Relaxed structures from a DFT study of Ta on C's site in SiC (P63mc)

They can include metastable forms and reference structures, such as a clean host or a free molecule. Learned potentials proposed many of the starting structures, and made any amorphous part.

A periodic cell (C47Si48Ta, charge +5, atomic moments summing to 1.3 μB), relaxed in r2SCAN with forces of up to 0.52 eV/Å left:
96
Lattice="0 0 10.0772 9.2335 5.3309 0 0 10.6619 0" pbc="T T T"
Si 1.545 2.697 0.015
Si 4.596 2.653 0.007
Si 0.018 5.335 0.022
Si 3.071 5.337 0.013
Si 1.587 7.988 0.019
Si 4.629 8.01 0.022
Si 7.712 8.043 0.018
Si 3.107 10.651 0.015
Si 6.157 10.653 0.013
Ta 8.597 4.967 1.121
C 1.566 2.677 1.895
C 4.627 2.671 1.893
C 0.015 5.346 1.902
C 6.253 5.345 1.882
C 3.092 5.354 1.894
C 1.543 8.004 1.901
C 4.637 8.002 1.902
C 7.704 7.996 1.9
C 3.1 10.68 1.895
C 6.181 10.662 1.894
C 7.754 13.404 1.883
Si 3.089 1.784 2.541
Si 4.569 4.423 2.542
Si 1.55 4.46 2.544
Si 3.108 7.122 2.55
Si 4.637 9.773 2.544
Si 7.723 9.792 2.55
Si 6.114 12.407 2.542
Si 0.04 1.839 2.573
Si 0.041 7.099 2.562
Si 6.169 7.148 2.561
Si 1.613 9.775 2.573
Si 7.258 4.19 2.928
C 3.09 1.784 4.424
C 4.628 4.448 4.426
C 1.548 4.453 4.422
C 0.001 7.113 4.442
C 3.087 7.117 4.428
C 6.161 7.107 4.442
C 4.631 9.776 4.422
C 7.707 9.777 4.428
C 6.166 12.445 4.426
C 0.009 1.775 4.457
C 1.542 9.782 4.457
C 7.664 4.425 4.628
Si 1.567 2.69 5.033
Si 1.553 7.986 5.047
Si 7.694 8.014 5.047
Si 3.114 10.674 5.033
Si 0.024 0.014 5.051
Si 4.618 2.666 5.058
Si 0.012 5.323 5.058
Si 3.074 5.345 5.052
Si 6.097 5.371 5.123
Si 4.617 8.01 5.058
Si 6.166 10.651 5.052
Si 7.7 13.256 5.123
C 1.561 2.712 6.915
C 4.624 2.669 6.939
C 0.011 5.331 6.943
C 3.087 5.342 6.937
C 1.563 7.986 6.937
C 4.623 8.005 6.943
C 7.698 8.022 6.937
C 3.13 10.658 6.915
C 6.17 10.664 6.937
C 0.016 0.009 7.042
C 6.119 5.336 6.98
C 7.681 13.293 6.98
Si 1.721 0.993 7.471
Si 7.584 6.294 7.499
Si 0.01 8.751 7.5
Si 6.14 3.544 7.568
Si 0.015 3.569 7.57
Si 3.103 3.584 7.569
Si 1.551 6.203 7.572
Si 4.585 6.248 7.581
Si 3.098 8.89 7.57
Si 6.148 8.902 7.572
Si 7.703 11.508 7.581
Si 4.656 11.556 7.569
Si 0.102 0.059 8.929
C 1.598 0.922 9.431
C 6.144 3.547 9.457
C 0.013 3.557 9.463
C 3.084 3.565 9.463
C 1.541 6.231 9.465
C 4.605 6.239 9.473
C 7.712 6.209 9.47
C 0 8.905 9.471
C 3.086 8.894 9.463
C 6.168 8.88 9.464
C 4.63 11.549 9.463
C 7.706 11.53 9.473
Si 6.084 5.308 10.029
Si 7.639 13.277 10.029

A periodic cell (C47Si48Ta, charge +4, atomic moments summing to 0.6 μB), relaxed in r2SCAN with forces of up to 0.49 eV/Å left:
96
Lattice="0 0 10.0772 9.2335 5.3309 0 0 10.6619 0" pbc="T T T"
Si 1.539 2.694 0.022
Si 4.598 2.655 0.013
Si 0.011 5.337 0.024
Si 3.072 5.335 0.019
Si 1.58 7.986 0.014
Si 4.628 8.003 0.024
Si 7.706 8.038 0.013
Si 3.102 10.647 0.022
Si 6.156 10.654 0.019
Ta 8.686 5.015 1.07
C 1.566 2.68 1.903
C 4.63 2.673 1.897
C 0.015 5.345 1.905
C 3.096 5.349 1.899
C 6.232 5.337 1.89
C 1.539 8.007 1.901
C 4.636 8.003 1.905
C 7.704 7.991 1.899
C 3.103 10.678 1.903
C 6.178 10.667 1.899
C 7.737 13.389 1.891
Si 3.095 1.787 2.539
Si 4.601 4.432 2.536
Si 1.555 4.463 2.541
Si 3.105 7.119 2.544
Si 4.642 9.777 2.541
Si 7.719 9.791 2.544
Si 6.138 12.43 2.536
Si 0.042 1.826 2.572
Si 0.026 7.105 2.554
Si 6.167 7.132 2.554
Si 1.603 9.784 2.574
Si 7.438 4.294 2.901
C 3.088 1.783 4.425
C 4.618 4.448 4.425
C 1.543 4.452 4.423
C 3.083 7.115 4.426
C 6.159 7.104 4.439
C 4.627 9.773 4.423
C 7.704 9.774 4.425
C 6.161 12.437 4.425
C 9.232 12.444 4.44
C 0.01 1.776 4.457
C 1.542 9.782 4.458
C 7.66 4.422 4.652
Si 1.565 2.688 5.037
Si 1.55 7.985 5.044
Si 7.691 8.011 5.044
Si 3.11 10.673 5.037
Si 0.019 0.011 5.06
Si 4.621 2.668 5.053
Si 0.007 5.325 5.057
Si 3.074 5.341 5.051
Si 6.095 5.357 5.113
Si 4.615 8.005 5.056
Si 6.162 10.653 5.05
Si 7.687 13.261 5.113
C 1.559 2.709 6.92
C 4.622 2.668 6.938
C 0.006 5.329 6.944
C 3.082 5.339 6.938
C 1.562 7.981 6.932
C 4.618 8.003 6.944
C 7.694 8.024 6.931
C 3.126 10.658 6.92
C 6.165 10.661 6.938
C 0.015 0.009 7.043
C 6.113 5.335 6.973
C 7.677 13.288 6.973
Si 1.712 0.988 7.48
Si 7.573 6.297 7.498
Si 0.007 8.741 7.499
Si 6.14 3.544 7.574
Si 0.01 3.567 7.573
Si 3.103 3.581 7.574
Si 1.547 6.2 7.575
Si 4.583 6.242 7.587
Si 3.094 8.886 7.573
Si 6.144 8.901 7.574
Si 7.697 11.509 7.587
Si 4.653 11.557 7.574
Si 0.079 0.046 8.927
C 1.581 0.913 9.444
C 7.693 6.223 9.438
C 0.002 8.881 9.438
C 6.143 3.546 9.46
C 0.008 3.558 9.466
C 3.079 3.56 9.467
C 1.541 6.227 9.468
C 4.606 6.231 9.476
C 3.086 8.89 9.466
C 6.163 8.883 9.467
C 4.623 11.548 9.467
C 7.699 11.534 9.477
Si 6.097 5.31 10.049
Si 7.647 13.286 10.049

A periodic cell (C47Si48Ta, charge +5, atomic moments summing to 1.2 μB), relaxed in r2SCAN with forces of up to 0.28 eV/Å left:
96
Lattice="0 0 10.0772 9.2335 5.3309 0 0 10.6619 0" pbc="T T T"
Si 6.151 5.307 0.005
Si 4.608 7.98 0.012
Si 3.085 10.638 0.006
Si 4.63 13.31 0.013
Si 7.689 13.304 -0.001
C 0 10.476 1.803
C 1.528 2.646 1.896
C 0 5.304 1.918
C 6.169 5.314 1.895
C 3.153 5.353 1.869
C 1.55 7.958 1.892
C 4.628 7.988 1.901
C 7.706 7.974 1.897
C 3.066 10.646 1.896
C 6.083 10.681 1.867
C 4.611 13.32 1.903
C 7.688 13.287 1.893
Si 0 1.541 2.004
Si 1.657 4.526 2.363
Si 7.576 9.855 2.368
Si 4.644 4.422 2.531
Si 0.003 7.118 2.537
Si 3.094 7.114 2.529
Si 6.124 7.068 2.542
Si 1.565 9.719 2.508
Si 4.588 9.753 2.531
Si 3.11 12.401 2.543
Si 6.143 12.444 2.528
Si 7.668 15.049 2.509
Ta 0 3.252 3.644
C 1.558 4.437 4.435
C 4.616 4.423 4.419
C 7.691 4.455 4.399
C 0.001 7.13 4.42
C 3.064 7.104 4.415
C 6.096 7.07 4.432
C 1.545 9.789 4.398
C 4.616 9.754 4.42
C 7.674 9.765 4.438
C 3.138 12.402 4.433
C 6.174 12.429 4.417
Si 3.129 5.347 5.075
Si 6.14 5.301 5.069
Si 0 5.447 5.143
Si 1.544 7.995 5.064
Si 4.574 7.995 5.072
Si 0.001 10.543 5.088
Si 3.095 10.633 5.068
Si 6.105 10.676 5.076
Si 4.66 13.325 5.073
Si 7.69 13.322 5.064
Si 1.785 2.638 5.24
Si 7.447 7.971 5.239
C 0.001 0.012 6.937
C 3.08 5.323 6.945
C 6.154 5.314 6.94
C 1.544 7.986 6.931
C 4.611 7.989 6.943
C 3.08 10.645 6.94
C 6.155 10.651 6.946
C 4.624 13.319 6.944
C 7.69 13.316 6.931
C 1.562 2.654 7.021
C 0.001 5.325 6.967
C 7.673 7.985 7.021
Si 0.001 8.843 7.547
Si 0.001 3.551 7.575
Si 3.124 3.561 7.604
Si 1.555 6.22 7.58
Si 4.628 6.217 7.572
Si 7.676 6.186 7.585
Si 3.076 8.873 7.581
Si 6.115 8.891 7.604
Si 1.56 11.517 7.586
Si 4.609 11.547 7.572
Si 7.682 11.55 7.581
Si 6.161 14.203 7.581
C 0.002 8.826 9.423
C 0.004 3.542 9.457
C 3.097 3.548 9.483
C 1.549 6.198 9.47
C 4.634 6.213 9.456
C 7.699 6.19 9.466
C 3.079 8.869 9.468
C 6.141 8.88 9.483
C 1.538 11.522 9.469
C 4.604 11.544 9.456
C 7.689 11.528 9.47
C 6.16 14.198 9.469
Si 1.551 2.655 10.007
Si 0.001 5.318 10.042
Si 3.107 5.333 10.048
Si 7.687 7.985 10.004
Si 0.001 10.573 9.98
Si 6.128 10.664 10.049
Si 1.548 7.973 10.076

A periodic cell (C47Si48Ta, charge +4, atomic moments summing to 0.6 μB), relaxed in r2SCAN with forces of up to 0.50 eV/Å left:
96
Lattice="0 0 10.0772 9.2335 5.3309 0 0 10.6619 0" pbc="T T T"
Si 0.012 5.339 0.001
Si 1.55 7.994 0.012
Si 3.09 10.668 0.001
Si 6.159 10.673 0.012
C 1.724 2.773 1.774
C 0.01 0.021 1.894
C 0.018 5.327 1.892
C 6.181 5.346 1.921
C 3.112 5.361 1.885
C 1.537 8.006 1.901
C 4.562 8.046 1.871
C 7.718 7.995 1.893
C 3.084 10.679 1.892
C 6.164 10.655 1.9
C 4.66 13.342 1.885
C 7.71 13.255 1.871
Si 0.26 1.929 2.186
Si 6.041 7.174 2.369
Si 7.693 14.971 2.371
Si 4.611 4.439 2.533
Si 1.577 4.496 2.5
Si 0.027 7.091 2.529
Si 3.062 7.118 2.526
Si 1.573 9.77 2.539
Si 4.615 9.805 2.529
Si 7.708 9.805 2.539
Si 3.143 12.445 2.499
Si 6.156 12.419 2.526
Ta 7.997 6.394 3.675
C 1.515 4.433 4.389
C 4.59 4.428 4.417
C 0.006 7.112 4.419
C 3.08 7.095 4.415
C 6.138 7.123 4.446
C 1.587 9.738 4.432
C 4.622 9.778 4.418
C 7.688 9.834 4.432
C 3.057 12.422 4.389
C 6.144 12.446 4.415
C 7.697 15.08 4.445
Si 1.558 2.677 5.021
Si 4.602 2.656 5.054
Si 3.063 5.324 5.054
Si 6.053 5.271 5.137
Si 0.008 5.35 5.061
Si 1.55 7.956 5.069
Si 4.572 8.025 5.072
Si 3.098 10.66 5.061
Si 6.126 10.693 5.069
Si 7.696 13.275 5.072
Si 7.558 8.21 5.248
Si 0.115 10.437 5.248
C 1.504 2.645 6.903
C 0.004 5.333 6.935
C 3.071 5.333 6.922
C 1.536 7.99 6.943
C 4.611 7.997 6.946
C 3.081 10.664 6.935
C 6.149 10.662 6.943
C 4.615 13.32 6.922
C 7.692 13.322 6.946
C 6.147 5.325 6.968
C 7.675 8.015 7.03
C 0.006 10.635 7.03
Si 3.091 3.562 7.526
Si 0.008 3.575 7.581
Si 1.541 6.215 7.575
Si 4.599 6.224 7.578
Si 7.685 6.213 7.586
Si 0.003 8.839 7.612
Si 3.066 8.889 7.57
Si 6.118 8.91 7.612
Si 1.561 11.546 7.581
Si 7.693 11.537 7.57
Si 4.614 11.553 7.575
Si 6.151 14.197 7.578
C 3.119 3.577 9.404
C 1.556 0.903 9.462
C 0.022 3.561 9.462
C 1.549 6.223 9.464
C 4.627 6.234 9.468
C 7.7 6.222 9.467
C 0.007 8.874 9.487
C 3.071 8.897 9.455
C 6.15 8.896 9.487
C 7.702 11.538 9.455
C 4.625 11.556 9.464
C 6.173 14.216 9.468
Si 1.605 2.703 9.985
Si 6.162 5.334 10.05
Si 7.701 8.004 10.035
Si 0.01 10.664 10.036
Si 3.088 5.342 10.067
Si 4.597 8.016 10.053
Si 4.631 13.331 10.067
Si 7.702 13.3 10.053

A periodic cell (C47Si48Ta, charge +4, atomic moments summing to 0.6 μB), relaxed in r2SCAN with forces of up to 0.28 eV/Å left:
96
Lattice="0 0 10.0772 9.2335 5.3309 0 0 10.6619 0" pbc="T T T"
Ta 0.018 9.473 1.336
C 1.552 2.639 1.861
C 4.638 2.708 1.865
C 0.011 5.326 1.858
C 3.034 5.353 1.866
C 6.042 5.386 1.87
C 1.532 8.05 1.857
C 4.622 8.04 1.866
C 7.701 7.963 1.861
C 3.21 10.721 1.865
C 6.216 10.687 1.863
C 7.723 13.383 1.859
Si 0.011 1.718 2.505
Si 3.121 1.821 2.513
Si 1.531 4.434 2.51
Si 4.551 4.47 2.515
Si 3.116 7.122 2.52
Si 6.131 7.149 2.512
Si 4.698 9.802 2.514
Si 7.723 9.762 2.509
Si 6.14 12.456 2.52
Si 0.009 7.031 2.576
Si 7.395 4.558 2.733
Si 1.857 9.902 2.733
C 0.011 1.764 4.407
C 3.098 1.792 4.398
C 1.541 4.451 4.39
C 4.61 4.459 4.398
C 0.01 7.124 4.425
C 3.086 7.123 4.396
C 6.156 7.122 4.398
C 4.644 9.79 4.397
C 7.713 9.781 4.388
C 6.168 12.453 4.397
C 7.663 4.462 4.527
C 1.593 9.795 4.525
Si 1.558 2.682 5.006
Si 4.626 2.688 5.027
Si 0.011 5.32 5.032
Si 3.074 5.339 5.022
Si 1.57 7.987 5.048
Si 4.63 8.018 5.027
Si 7.697 8.012 5.005
Si 6.181 10.67 5.022
Si 7.685 13.318 5.049
Si 0.012 0.027 5.06
Si 6.099 5.371 5.07
Si 3.157 10.704 5.071
C 1.555 2.699 6.888
C 4.628 2.683 6.909
C 0.012 5.339 6.91
C 3.083 5.349 6.904
C 6.124 5.351 6.923
C 1.563 8 6.924
C 4.628 8.014 6.908
C 7.7 8.028 6.887
C 3.134 10.681 6.924
C 6.173 10.68 6.904
C 7.694 13.331 6.925
C 0.011 0.029 7.015
Si 1.648 0.957 7.476
Si 0.012 3.565 7.531
Si 3.095 3.581 7.534
Si 6.145 3.575 7.528
Si 1.551 6.209 7.526
Si 7.61 6.287 7.478
Si 0.013 8.843 7.466
Si 3.112 8.906 7.528
Si 6.162 8.912 7.534
Si 7.708 11.54 7.525
Si 4.66 11.579 7.55
Si 4.597 6.248 7.55
Si 0.012 0.165 9.298
C 1.629 0.946 9.382
C 0.011 3.561 9.43
C 3.087 3.573 9.433
C 6.142 3.577 9.424
C 1.551 6.203 9.421
C 4.612 6.242 9.442
C 7.628 6.274 9.384
C 0.012 8.864 9.389
C 3.116 8.91 9.425
C 6.171 8.904 9.432
C 7.708 11.536 9.421
C 4.647 11.572 9.441
Si 1.66 7.941 9.962
Si 7.597 13.274 9.962
Si 1.553 2.704 10.058
Si 4.607 2.68 10.058
Si 0.012 5.331 10.052
Si 3.091 5.334 10.061
Si 6.127 5.345 10.056
Si 4.65 8.012 10.059
Si 7.7 8.032 10.059
Si 3.127 10.679 10.051
Si 6.165 10.665 10.059

A periodic cell (C47Si48Ta, charge +5), relaxed in r2SCAN with forces of up to 0.35 eV/Å left:
96
Lattice="0 0 10.0772 9.2335 5.3309 0 0 10.6619 0" pbc="T T T"
Si 1.538 2.699 0.014
Si 3.048 5.335 0.015
Si 1.537 7.997 0.025
Si 4.592 7.998 0.002
Si 3.066 10.643 0.024
Si 6.126 10.665 0.016
Si 9.229 10.681 0.015
Si 4.586 13.303 0.014
Si 7.652 13.293 0.017
Ta 8.199 5.911 1.284
C 1.631 2.735 1.905
C 0.016 5.3 1.897
C 6.235 5.307 1.865
C 3.112 5.358 1.896
C 7.747 7.917 1.866
C 1.495 8.012 1.907
C 4.608 7.987 1.886
C 6.134 10.595 1.897
C 3.033 10.668 1.906
C 7.664 13.19 1.908
C 4.64 13.311 1.898
Si 4.604 4.405 2.547
Si 1.581 4.487 2.549
Si 3.07 7.115 2.547
Si 4.596 9.754 2.545
Si 7.708 9.783 2.548
Si 0 7.051 2.55
Si 6.094 7.128 2.596
Si 1.515 9.773 2.584
Si 3.114 12.443 2.552
Si 6.125 12.355 2.55
Si 0.246 1.958 2.761
Si 7.649 14.781 2.758
C 1.542 4.447 4.43
C 4.612 4.434 4.42
C 3.07 7.108 4.424
C 6.154 7.094 4.442
C 4.601 9.759 4.423
C 7.687 9.76 4.421
C 3.077 12.436 4.435
C 6.141 12.412 4.431
C 9.222 12.419 4.434
C 1.514 9.774 4.465
C 0.023 1.794 4.558
C 7.678 15.056 4.556
Si 1.528 7.969 5.048
Si 3.085 10.663 5.048
Si 1.592 2.704 5.097
Si 0 5.318 5.058
Si 3.072 5.336 5.053
Si 6.115 5.314 5.065
Si 4.588 7.999 5.06
Si 7.676 8.019 5.066
Si 0.003 10.647 5.092
Si 6.136 10.643 5.054
Si 7.675 13.243 5.096
Si 4.616 13.313 5.058
C 4.604 2.658 6.94
C 3.067 5.329 6.935
C 6.112 5.316 6.938
C 1.539 7.973 6.931
C 4.596 7.995 6.939
C 7.675 8.021 6.939
C 3.089 10.653 6.93
C 6.14 10.652 6.935
C 9.222 10.655 6.94
C 1.555 2.704 6.954
C 7.657 13.276 6.953
C 9.226 15.984 7.089
Si 1.661 0.971 7.512
Si 7.579 6.272 7.461
Si 9.21 14.054 7.512
Si 0.003 3.571 7.558
Si 3.097 3.576 7.585
Si 1.532 6.197 7.574
Si 4.572 6.229 7.551
Si 3.064 8.88 7.573
Si 6.115 8.899 7.553
Si 4.622 11.547 7.574
Si 7.675 11.504 7.585
Si 6.13 14.185 7.557
Si 0.065 10.615 9.064
C 4.574 6.231 9.447
C 7.628 6.244 9.376
C 6.115 8.898 9.448
C 1.546 0.919 9.453
C 0.007 3.573 9.453
C 3.072 3.562 9.475
C 1.524 6.231 9.471
C 3.055 8.886 9.469
C 4.59 11.54 9.472
C 7.676 11.533 9.476
C 6.13 14.182 9.452
C 9.198 14.181 9.459
Si 6.022 5.263 9.972
Si 7.676 8.125 9.974

A periodic cell (C47Si48Ta, charge +5, atomic moments summing to 1.3 μB), relaxed in r2SCAN with forces of up to 0.17 eV/Å left:
96
Lattice="0 0 10.0772 9.2335 5.3309 0 0 10.6619 0" pbc="T T T"
Si 1.539 2.699 0.008
Si 3.056 5.332 0.014
Si 1.542 7.99 0.025
Si 4.592 7.998 0.016
Si 3.076 10.644 0.025
Si 6.135 10.66 0.016
Si 9.232 10.68 0.013
Si 4.589 13.301 0.014
Si 7.653 13.293 0.007
Ta 8.348 5.82 1.25
C 1.608 2.723 1.9
C 0.012 5.308 1.897
C 6.242 5.33 1.89
C 3.106 5.356 1.894
C 7.727 7.898 1.893
C 1.497 8.002 1.902
C 4.603 7.99 1.896
C 6.138 10.598 1.894
C 3.042 10.673 1.902
C 7.666 13.215 1.899
C 4.63 13.31 1.898
Si 4.594 4.406 2.548
Si 1.575 4.495 2.549
Si 0 7.067 2.55
Si 3.066 7.126 2.546
Si 1.479 9.797 2.548
Si 4.587 9.753 2.544
Si 7.704 9.787 2.549
Si 6.098 7.127 2.588
Si 3.1 12.438 2.551
Si 6.116 12.357 2.55
Si 0.168 2.052 2.762
Si 7.508 14.791 2.77
C 3.073 1.775 4.433
C 1.539 4.447 4.428
C 4.611 4.435 4.424
C 3.068 7.108 4.424
C 6.148 7.098 4.447
C 4.6 9.761 4.424
C 7.687 9.76 4.423
C 6.139 12.414 4.429
C 9.22 12.423 4.433
C 0.01 1.798 4.55
C 1.511 9.776 4.455
C 7.667 15.065 4.55
Si 1.529 7.976 5.039
Si 3.08 10.66 5.039
Si 1.59 2.703 5.092
Si 3.071 5.34 5.054
Si 6.106 5.329 5.078
Si 4.588 8 5.061
Si 7.663 8.019 5.076
Si 0.006 10.646 5.077
Si 6.134 10.642 5.054
Si 9.232 10.652 5.059
Si 7.676 13.243 5.094
Si 4.612 13.313 5.059
C 1.552 2.705 6.949
C 3.073 5.329 6.938
C 6.116 5.316 6.948
C 1.542 7.972 6.926
C 4.599 7.994 6.944
C 7.677 8.018 6.947
C 6.144 10.647 6.938
C 3.092 10.651 6.925
C 9.224 10.655 6.941
C 4.606 13.319 6.941
C 7.656 13.277 6.95
C 9.23 15.982 7.076
Si 1.668 0.973 7.502
Si 7.586 6.269 7.473
Si 9.213 14.048 7.503
Si 0.003 3.57 7.561
Si 3.098 3.575 7.583
Si 1.536 6.197 7.57
Si 4.58 6.23 7.562
Si 3.067 8.879 7.572
Si 6.119 8.892 7.563
Si 4.625 11.544 7.57
Si 7.676 11.504 7.583
Si 6.131 14.186 7.561
Si 0.097 10.597 9.038
C 1.558 0.922 9.447
C 7.659 6.228 9.388
C 0.007 3.569 9.457
C 3.076 3.558 9.473
C 1.531 6.225 9.466
C 4.591 6.228 9.461
C 3.058 8.885 9.467
C 6.125 8.883 9.462
C 4.6 11.537 9.467
C 7.68 11.532 9.474
C 6.134 14.184 9.455
C 9.203 14.17 9.45
Si 6.047 5.263 10.004
Si 7.69 8.104 10.009

A periodic cell (C47Si48Ta, charge -1), relaxed in r2SCAN with forces of up to 0.55 eV/Å left:
96
Lattice="0 0 10.0772 9.2335 5.3309 0 0 10.6619 0" pbc="T T T"
Si 4.607 2.662 0.014
Si 3.065 5.321 0.018
Si 1.528 7.994 0.016
Si 4.61 7.981 0.018
Si 7.686 7.986 0.017
Si 6.143 10.659 0.02
Si 9.215 10.662 0.018
Ta 0.807 11.104 1.418
C 1.555 2.693 1.913
C 4.619 2.667 1.89
C 3.101 5.304 1.895
C 6.191 5.35 1.871
C 1.583 7.903 1.909
C 4.616 7.992 1.9
C 7.632 8.083 1.908
C 3.118 10.657 1.917
C 6.146 10.696 1.896
C 9.232 10.662 1.9
C 7.731 13.346 1.873
Si 7.917 15.231 2.392
Si 1.549 4.437 2.526
Si 4.656 4.437 2.507
Si 0.004 7.101 2.521
Si 3.111 7.056 2.526
Si 6.151 7.113 2.517
Si 4.623 9.783 2.528
Si 7.667 9.826 2.525
Si 6.171 12.475 2.508
Si 3.077 12.436 2.575
Si 9.128 7.343 2.756
Si 1.711 9.552 2.79
C 4.627 4.433 4.398
C 1.55 4.462 4.424
C 7.727 4.461 4.366
C 0.013 7.113 4.42
C 3.105 7.087 4.422
C 6.166 7.114 4.417
C 4.643 9.773 4.426
C 7.692 9.806 4.42
C 6.155 12.452 4.401
C 3.067 12.431 4.453
C 9.211 7.204 4.575
C 1.618 9.7 4.6
Si 4.622 2.668 5.039
Si 0.005 5.341 5.045
Si 3.098 5.32 5.042
Si 6.179 5.317 4.99
Si 4.631 7.994 5.045
Si 0.023 10.673 4.982
Si 6.161 10.684 5.043
Si 7.697 13.355 4.994
Si 1.545 2.702 5.088
Si 1.575 7.934 5.101
Si 7.662 8.054 5.09
Si 3.12 10.648 5.096
C 4.612 2.663 6.93
C 3.074 5.315 6.934
C 6.126 5.316 6.874
C 9.213 5.322 6.901
C 4.61 7.993 6.936
C 7.656 8.038 6.939
C 6.143 10.668 6.935
C 9.227 10.657 6.936
C 7.672 13.313 6.88
C 1.538 2.675 6.957
C 1.553 7.942 6.95
C 3.089 10.657 6.963
Si 1.534 0.886 7.534
Si 6.154 3.553 7.541
Si 7.629 6.246 7.456
Si 9.225 14.155 7.468
Si 3.081 3.547 7.578
Si 1.536 6.19 7.589
Si 4.607 6.21 7.554
Si 3.072 8.87 7.571
Si 6.131 8.897 7.587
Si 9.217 8.886 7.568
Si 7.684 11.548 7.556
Si 4.615 11.558 7.579
C 7.547 6.271 9.299
C 9.208 14.091 9.319
C 6.148 3.551 9.444
C 4.587 6.21 9.449
C 1.534 11.546 9.379
C 3.072 3.546 9.465
C 1.53 6.202 9.477
C 3.073 8.861 9.463
C 6.136 8.89 9.476
C 9.208 8.892 9.46
C 7.675 11.535 9.45
C 4.611 11.553 9.465
Si 9.006 5.227 9.587
Si 1.507 2.688 10.071
Si 6.122 5.333 10.071
Si 3.093 10.626 10.067
Si 7.68 13.304 10.074

A periodic cell (C47Si48Ta, charge +5), relaxed in r2SCAN with forces of up to 0.40 eV/Å left:
96
Lattice="0 0 10.0772 9.2335 5.3309 0 0 10.6619 0" pbc="T T T"
Si 1.535 2.695 0.021
Si 4.594 2.652 0.011
Si 0.009 5.336 0.022
Si 3.066 5.336 0.016
Si 1.576 7.99 0.003
Si 4.626 8.001 0.021
Si 7.707 8.032 0.002
Si 3.101 10.644 0.021
Si 6.154 10.648 0.015
Ta 8.655 4.997 1.021
C 1.573 2.68 1.907
C 4.633 2.674 1.894
C 0.019 5.348 1.905
C 6.236 5.333 1.883
C 3.089 5.359 1.897
C 7.726 7.941 1.891
C 4.64 8.005 1.904
C 1.507 8.054 1.893
C 3.106 10.686 1.907
C 6.184 10.655 1.896
C 7.736 13.394 1.883
Si 3.108 1.795 2.548
Si 4.6 4.434 2.535
Si 1.558 4.473 2.548
Si 4.652 9.774 2.548
Si 6.14 12.428 2.535
Si 0.077 1.854 2.614
Si 0.016 7.111 2.558
Si 3.11 7.133 2.551
Si 6.167 7.121 2.557
Si 1.648 9.8 2.617
Si 7.734 9.787 2.551
Si 7.434 4.291 2.89
C 3.092 1.786 4.43
C 1.546 4.452 4.425
C 4.62 4.451 4.421
C 3.081 7.12 4.425
C 6.159 7.103 4.438
C 4.628 9.774 4.425
C 7.707 9.77 4.425
C 6.164 12.437 4.421
C 9.231 12.444 4.439
C 0.017 1.777 4.469
C 1.548 9.787 4.471
C 7.665 4.425 4.64
Si 1.575 2.692 5.048
Si 7.686 8.011 5.05
Si 3.119 10.68 5.049
Si 0.018 0.01 5.066
Si 4.625 2.67 5.055
Si 0.009 5.324 5.059
Si 3.075 5.341 5.052
Si 6.096 5.357 5.11
Si 1.547 7.981 5.051
Si 4.616 8.007 5.059
Si 6.164 10.654 5.051
Si 7.687 13.262 5.11
C 1.56 2.71 6.927
C 4.621 2.668 6.938
C 0.006 5.328 6.944
C 3.08 5.34 6.938
C 1.56 7.982 6.936
C 4.617 8.002 6.944
C 7.693 8.021 6.935
C 3.127 10.658 6.927
C 6.165 10.659 6.938
C 0.014 0.008 7.033
C 6.111 5.332 6.97
C 7.673 13.287 6.97
Si 1.716 0.99 7.478
Si 7.566 6.293 7.49
Si 0 8.736 7.49
Si 6.137 3.542 7.569
Si 0.01 3.567 7.574
Si 3.104 3.582 7.576
Si 1.545 6.199 7.574
Si 4.58 6.242 7.583
Si 3.095 8.886 7.574
Si 6.141 8.9 7.574
Si 7.696 11.507 7.583
Si 4.654 11.558 7.575
Si 0.077 0.045 8.9
C 7.691 6.212 9.439
C 9.225 14.217 9.439
C 1.567 0.905 9.457
C 6.138 3.543 9.456
C 0.007 3.556 9.466
C 3.076 3.558 9.469
C 1.535 6.23 9.469
C 4.599 6.23 9.473
C 3.083 8.889 9.466
C 6.163 8.876 9.468
C 4.62 11.546 9.469
C 7.696 11.529 9.474
Si 6.081 5.305 10.04
Si 7.635 13.275 10.041
